Simulation summary

- pyridine adsorbed on AlN(0001), with OH on three in four of the top Al atoms and H2O on the rest, molecularly adsorbed at 1.00 per nm²: r2SCAN+rVV10 (remark: the slab has an unscreened polarization field; the surface is metastable, as it has a lower form) deformation energy of the surface 0.60 eV, deformation energy of the adsorbate 0.02 eV, interaction energy of the deformed adsorbate and surface -1.23 eV, nonlocal dispersion term of the adsorption energy -0.25 eV